Calculated properties

At the GGA-PBE level, InAlSb2 [R3m] (on the lattice of GaAlSb2) shows a ⟨d$_{NN}$⟩ of 2.655 Å and an In-site bond length averaged over the 4 nearest neighbours of 2.749 Å.
According to GGA-PBE, Te$_{2}$MoO$_{9}$ [P4/mmm] (cell parameters taken from W$_{2}$MoO$_{9}$) has a ⟨d$_{NN}$⟩ of 1.908 Å and a Te-site bond length averaged over the 6 nearest neighbours of 1.914 Å.